At the DFT (r2SCAN) level, a (101)-oriented surface of Sc₂BiO₂ (scandium bismuth oxide) (space group I4/mmm) (7.0 Å thin film) shows an average distance from each atom to its closest neighbor of 2.231 Å, a film thickness t from the outermost nuclear positions of 5.613 Å and a separation of the closest pair of atoms of 1.956 Å.
According to DFT-PBEsol, MgTl₂SiTe₄ (space group I4̄2m) has an elastic modulus C13 of 17.68 GPa, an elastic modulus C33 of 59.39 GPa, an elastic modulus C44 of 13.25 GPa, a Poisson's ratio from the Hill-averaged bulk and shear moduli of 0.295, a longitudinal wave velocity of the polycrystalline aggregate of 2.545 km s⁻¹ and a speed of sound (shear waves, polycrystal) of 1.371 km s⁻¹.
At the rVV10 level, Be substituting for Sn in 2H-SnS2 (space group P-3m1) (1 in 9) (remark: doubtful) shows a total spin moment ms of the cell of 0.105 Bohr magnetons and a largest local spin magnetic moment μ_spin of 0.012 Bohr magnetons.
At the hybrid DFT (HSE06) level, Rh on the Ir site (RhIr) (13-fold site) in Ir₃Si (iridium silicide) (space group I4/mcm) (1 out of 24) (remark: doubtful: it includes the strain energy of another functional's geometry) shows a ΔE_sub of -0.15 eV.
At the SevenNet-l3i5+D3(BJ) (machine-learned potential) level, F substituting for O (4-fold site) in Y2Zr2O7 (space group C2/m) (1 in 21) shows a ΔE_sub of 0.15 eV.
At the PET-MAD-S 1.6 (machine-learned potential) level, Ca on the Ba site (CaBa) (14-fold site) in Ba₅SnGe₂ (barium tin germanide) (space group Fmmm) (1 out of 20) shows a ΔE_sub of 0.10 eV.
According to DFT-PBEsol, CuIn₂PSe₂ (space group I4̄m2) has an elastic modulus C44 of 34.23 GPa, a Poisson's ratio from the Hill-averaged bulk and shear moduli of 0.326, a longitudinal wave velocity of the polycrystalline aggregate of 4.240 km s⁻¹, a speed of sound (shear waves, polycrystal) of 2.153 km s⁻¹ and an elastic Debye temperature θD of 247.2 K.
At the hybrid DFT (HSE06) level, an IrSbTe(001) slab (space group P2₁3) (6.4 Å thin film) shows a theoretical min. direct gap of 0.829 eV.
According to MACE-MPA-0 (machine-learned potential), Ga on the Fe site (GaFe) in Heusler Co₂FeSi (1 out of 8) has a ΔE_sub of -0.06 eV.
According to DFT (r2SCAN), CoPS (space group Pca2₁) has a theoretical maximum gap around the Fermi energy of 1.407 eV and a theoretical energy gap between occupied and unoccupied states of 1.407 eV. When CoPS (pyrite-type derivative, tetragonal) is measured, the band gap is 0.4 eV (298 K).
According to PET-MAD-S 1.6 (machine-learned potential), the neutral B interstitial (Bᵢ) in CoAl₃ intermetallic (space group Cmcm) (24-atom simulation cell, Al-rich chemical potentials) has an E_f of 2.10 eV.
At the DFT (r2SCAN) level, the (010) surface of CuPdBiSe3 (space group P212121) (7.9 Å film) shows an ionization potential (IP) of 5.30 eV.
According to DFT (r2SCAN), Ti₄In₅AgAl₆ intermetallic (space group Fmmm) has an E_form of -0.22 eV per atom.
According to r2SCAN+rVV10, a sheet of Bi2OS2 (space group C2/m) (1 layer) has an ionization potential (IP) of 5.53 eV.
At the PET-OMat-S (machine-learned potential) level, Pt₂PdTe₃Se₃ (space group P31m) (remark: doubtful: it includes the strain energy of another functional's geometry) shows a formation energy referenced to the P3̄1m phases of Pt₂PdTe₆ and Pt₂PdSe₆ of 6.465 meV per atom.
According to HISS+SOC, Nb4W3 (space group R-3m) has a theoretical band gap of 0.00 eV.